Calculations on hafnium germanide (Hf2Ge) (space group I4/mcm) with LDA (remark: doubtful) yield a density of states within about 0.4 eV of the Fermi energy of 0.441 states/eV per atom. With rSCAN, we obtain for intermetallic Rh3Pt (space group I4/mmm) a density of states within about 0.4 eV of the Fermi energy of 1.483 states/eV per atom.